DFT results

GeSi$_5$ (0001) surface (R32, rhombohedral), film thickness: 12.7 Å, termination: H by DFT-HSE06 -> theoretical lowest direct band-gap energy E$_{dir}$ 1.784 eV, γ (relative to bulk and molecular H$_2$) 0.130 J m⁻²